| formula | symmetry | method | result |
|---|---|---|---|
| Al2Ga2N3P | Cmm2 | PBEsol | GH 82.76 GPa; E_Hill 209.8 GPa; Poisson's ratio νH in the Hill approximation 0.268; empirically predicted hardness HV 12.50 GPa; longitudinal acoustic velocity (polycrystalline average) 7.819 km/s |
| PbSrBa2S4 | P2/m | PBEsol | εs 22 |
| Al2InNSb2 | Cm | r2SCAN | ρ 5.146 g/cc; mean nearest-neighbor separation 2.291 Å; cell length a 13.86 Å; b-axis length 3.159 Å; cell parameter along the c axis 6.567 Å; conventional-cell β 106.9 ° |
| NbS | P-6m2 | PBEsol | bulk modulus 199 GPa |